## Si4O5N2-on-silicon system with (001) substrate orientation, Si atom (bonded to 1 P at 2.26 Å and 3 Si at 2.36 to 2.39 Å; bonded to the added P; 2.1 Å into the Si from the interface) at a Si dangling bond (backed by three Si, a centre of the Pb family) with P in place of the Si (charge 0; 0.9 Å into the Si from the interface) in a stack
PBEsol ΔSCF on HSE06 geometries results
remark: atoms' shifts narrowly missed their lab check; one small model of the interface; the frozen core made Si's shifts 12% too large in test molecules
XPS binding-energy shift of Si 2p from the same atom's defect-free value: 0.40 eV
Si 2p chemical shift due to initial-state effects, relative to the same atom in the defect-free system: 0.39 eV
final-state relaxation contribution to the Si 2p BE shift vs. the same atom with no defect: 0.01 eV

## SiO2/Si0.5Ge0.5(001) strained to Si, Si atom (bonded to 1 O at 1.68 Å, 1 Ge at 2.40 Å and 1 Si at 2.41 Å; 1.4 Å from the defect's centre; 0.6 Å into the Si0.5Ge0.5 from the interface) at an O vacancy (charge 0; 0.2 Å into the Si0.5Ge0.5 from the interface) in a stack
r²SCAN ΔSCF on HSE06 geometries results
remark: atoms' shifts narrowly missed their lab check; one small model of the interface; the alloy is an ordered stand-in; the frozen core made Si's shifts 12% too large in test molecules
EB(Si 2p) − ⟨EB⟩(Si 2p inside defect-free Si0.5Ge0.5): 1.35 eV